DFT results

When Pt substituting for Rh (site 2 of 3) in Mg4FeRh5 (P4/mmm) (20% Pt) is calculated with DFT (PBEsol), the lattice constant a is 3.069 Å, the c is 15.32 Å, the mean dopant–neighbour distance over the 14 closest atoms is 2.837 Å and the volume change per atom is 1.036 %.

When Zr5P2Se4 (C2/m) is calculated with r2SCAN+D3(BJ), the lattice constant a is 6.381 Å, the b-axis lattice constant is 3.684 Å and the c is 19.45 Å.

We ran DFT (r2SCAN) on Nb2CoSi2 (C2/m) and found that its lattice constant a is 9.686 Å, its b-axis lattice constant is 3.658 Å, its c is 9.089 Å, its D_calc is 7.091 g/cc, its mean nearest-neighbor separation is 2.375 Å and its β angle of the conventional unit cell is 118.9 °.

When Cd₅Pb₃S₆Te₂ (Cm) is calculated with hybrid DFT (HSE06), the lattice constant a is 29.70 Å, the b-axis lattice constant is 4.284 Å and the c is 7.343 Å.

We ran r2SCAN+D3(BJ) on a substitutional Br impurity at the Te site in ordered ZnSe₀.₇₅Te₀.₂₅ (Pmm2) (site fraction 1/4) and found that its lattice constant a is 4.189 Å, its b-axis lattice constant is 8.468 Å, its c is 5.245 Å, its mean dopant–neighbour distance over the 4 closest atoms is 2.688 Å and its volume change per atom is -1.440 %.

We ran hybrid DFT (HSE06) on SnSrS₃ (Cmcm) and found that its lattice constant a is 3.806 Å, its b-axis lattice constant is 12.71 Å and its c is 9.490 Å.

We ran DFT (r2SCAN) on a substitutional Ge impurity at the C site (next to 3 Si and 1 Ti) in Ti₂NbSi₂C₅ (P3m1) (site fraction 1/15) and found that its lattice constant a is 3.299 Å, its c is 13.64 Å, its mean dopant–neighbour distance over the 4 closest atoms is 2.343 Å and its volume change per atom is 5.056 %.

We ran DFT (r2SCAN) on AuHf₃N (Pm-3m) and found that its lattice constant a is 4.385 Å, its D_calc is 14.70 g/cc, its mean nearest-neighbor separation is 2.374 Å and its average nearest-neighbor distance around Hf (CN = 2) is 2.193 Å.

We ran DFT (r2SCAN) on a substitutional Cu impurity at the Ni site (site 3 of 4) in NiRu (P3m1) (x_Cu = 6.25%) and found that its lattice constant a is 2.639 Å, its c is 16.22 Å, its mean dopant–neighbour distance over the 12 closest atoms is 2.582 Å and its volume change per atom is 0.300 %.

We ran DFT (PBEsol) on a substitutional Sc impurity at the Hg site in cinnabar-type mercuric telluride (site fraction 1/12) and found that its lattice constant a is 4.403 Å, its c is 10.41 Å, its mean dopant–neighbour distance over the 2 closest atoms is 2.860 Å and its volume change per atom is -2.070 %.

We ran DFT (r2SCAN) on In3Al2As5 (I-4m2) and found that its lattice constant a is 4.193 Å and its c is 29.70 Å.

We ran DFT (r2SCAN) on a substitutional Mn impurity at the Ti site (4-fold site) in Ti₄BaO₆ (P4/mmm) (site fraction 1/12) and found that its lattice constant a is 4.001 Å, its c is 8.177 Å, its mean dopant–neighbour distance over the 4 closest atoms is 1.955 Å and its volume change per atom is -1.069 %.